First-principles data

Compound & Symmetry & Functional & Result \\
\hline
Au₅FeMnPt & Pmm2 & DFT-r2SCAN & bulk modulus 152 GPa \\
Fe₅Ga₄Mn & P4/mmm & DFT-PBEsol & E_f -0.1 eV atom⁻¹ \\